Calculated properties

Compound	System	Method	Remark	Shortest C–H bond [Å]	Length of the longest carbon–hydrogen bond [Å]	Bond length d(C-O) [Å]	C-C bond distance [Å]	z − z(top heavy atom of the adsorbate-free surface) [Å]
clean Cu2O(111) surface	C atom (bonded to 2 H, O and C) of intact adsorbed EtOH, adsorbed at a surface density of 0.81 × 10¹⁴ per cm²	r2SCAN+rVV10	another termination may be more stable; the surface is metastable, as it has a lower form; includes a rearrangement of the slab	1.09	1.10	1.45	1.50	2.2